DFT-PBE predicts that MoRu₃ in P6̄m2 has a DOS near E_F (about ±0.2 eV) of 0.998 states/eV per atom and a mean Fermi velocity ⟨v_F⟩ of 4.509 10⁵ m/s. DFT-PBEsol gives InGaPSb in P4mm a DOS near E_F (about ±0.2 eV) of 0.343 states/eV per atom, a mean Fermi velocity ⟨v_F⟩ of 8.837 10⁵ m/s, a modulus of rigidity (Hill average) of 13.45 GPa, a modulus of elasticity (Hill average) of 37.01 GPa, an elastic stiffness constant C11 of 65.76 GPa and an elastic stiffness constant C12 of 44.82 GPa. DFT-PBEsol gives HfTaN2 in P-6m2 a DOS near E_F (about ±0.2 eV) of 0.320 states/eV per atom, a mean Fermi velocity ⟨v_F⟩ of 4.974 10⁵ m/s, a free-carrier plasma energy averaged over all directions of 4.539 eV, an intraband plasma frequency ω_p (E ∥ ab) of 3.694 eV, a bare c-axis plasma frequency ω_p,c of 5.874 eV and a direction-averaged resistivity scaling figure of merit (ρ_0λ) of 12.97 10⁻¹⁶ Ω m². PBEsol+D3(BJ) predicts that AuIn2 in Fm-3m (+2% uniaxial strain along [110]) has a DOS near E_F (about ±0.2 eV) of 0.349 states/eV per atom and a mean Fermi velocity ⟨v_F⟩ of 11.39 10⁵ m/s.